Task: estimate the optB86b-vdW result for alpha-MoB2 (P6/mmm).
Answer: calculated E_g 0.0 eV
In experiments on it, the band gap is 0 eV (hexagonal, metallic, no gap).

Q: What does HSE give for tetragonal CaPt2Ge2 (I4/mmm)?
A: The enthalpy of formation is -0.8 eV atom⁻¹.